DFT results

compound; symmetry; system; functional; remark; electron effective mass [m_e]
CdAl2Mg2S6; No. 12; -; r2SCAN; -; 0.37
Y3AgAs2Te2; No. 115; -; optPBE-vdW; -; 1.00
AlGa4P2As3; No. 44; (010)-plane biaxial strain: +2.4%; PBEsol; -; 0.06
BiAc2Li4Cs2Sb3; No. 8; -; r²SCAN+D3(BJ)-ATM; doubtful; 0.46
ZnHgSSe; No. 186; -; TASK; -; 0.13
Zn2SnCdTe4; No. 40; -; AM05; -; 0.29
MgGe2Sn2O5; No. 8; -; HSE06; doubtful: the cell's symmetry or starting geometry may have kept it from a lower structure; 0.49
SnAg2S2Te; No. 44; -; MGGAC; -; 0.16